Computed values

[DFT-LDA] MgMoF6 in C2/m, sheet, 1 layer: work function = 6.10 eV
[r²SCAN+D3(BJ)] PH4Br (phosphonium bromide) in P4/nmm, freestanding sheet, thickness of 3 layers: electron affinity = 3.51 eV